[HSE] Cu1 Ga1 O2 [Pm]: magnetic moment = 0.00 μ_B/atom
[DFT-LDA] Ag2 Pt1 Ti1 [P4/mmm]: magnetic moment = 0.21 μ_B/atom